DFT results

## amorphous SiO₂ bearing 2.1 O-bound trimethylsilyl (TMS) groups and 2.1 OH per square nanometer, band of the antisymmetric Si-O stretch of O bonded to two Si (the highest in wavenumber of 3 such; one mode per cell), in-plane cell area of 1.5 nm²
DFT (PBEsol) results
remark: one small patch, and a learned potential made the glass
mean length of the stretching bonds: 1.625 Å

## Si (001) (2×1 phase, H-capped elsewhere), band of the Ge-O stretch of OH bonded to Ge (one mode per cell) at the reacting site after the step H2O(g) → OH* + H* (at the two atoms of one dimer (bare Ge and bare Ge)), in-plane cell area of 2.4 nm²
r²SCAN+rVV10 results
remark: the product may have lower forms
mean length of the stretching bonds: 1.807 Å
Cartesian force constant between the bond's two atoms (along the bond): 18.6 eV/Å²

## Ge(110) surface with all other sites capped by H, band of the Ge-H stretch of GeH bonded to three Ge (2 modes per cell) at the reacting site after the step PH3(g) → PH2* + H* (at two bonded surface atoms (bare Ge and bare Ge)), in-plane cell area of 1.4 nm²
DFT (PBEsol) results
remark: the product may have lower forms
mean length of the stretching bonds: 1.552 Å

## β-phase Si₃N₄ (0001) surface with areal densities of 6.0 NH₂/nm² and 6.0 NH/nm², band of the C-H stretch of CH2 bonded to C and N (the higher in wavenumber of 2 such; 2 modes per cell) at the reacting site after the step N-H* + Hf(NEtMe)4 → N-Hf(NEtMe)3* + HNEtMe, in-plane cell area of 1.5 nm²
DFT (PBEsol) results
remark: the product may have lower forms
mean length of the stretching bonds: 1.105 Å

## hydroxylated (1̄11) surface of monoclinic HfO₂ with 2.3 terminal OH/nm² and 2.3 bridging OH/nm², band of the Si-N stretch of N bonded to two C, Hf and Si (mixed with the skeletal bend at N bonded to two C, Hf and Si; symmetric Si-C stretch of CH3 bonded to Si; one mode per cell) at the reacting site after the step O-H* + SiMe2(NMe2)2 → O-SiMe2(NMe2)* + HNMe2, in-plane cell area of 1.3 nm²
rev-vdW-DF2 results
remark: the product may have lower forms
mean length of the stretching bonds: 1.833 Å

## clean AlAs(110), band of the As-H stretch of AsH bonded to three Al (one mode per cell) at the reacting site after the step AsH2C(CH3)3(g) → AsHC(CH3)3* + H* (at two bonded surface atoms (bare Al and bare As)), in-plane cell area of 1.4 nm²
rev-vdW-DF2 results
remark: the product may have lower forms
mean length of the stretching bonds: 1.527 Å

## hydroxylated alpha-Al₂O₃ (0001) carrying 15.3 × 10¹⁴ bridging OH/cm², band of the Si-O stretch of O bonded to two Al and Si (mixed with the skeletal bend at Si bonded to three C and O; one mode per cell) at the reacting site after the step O-H* + SiMe3Cl → O-SiMe3* + HCl, in-plane cell area of 1.4 nm²
rev-vdW-DF2 results
remark: the product may have lower forms
mean length of the stretching bonds: 1.675 Å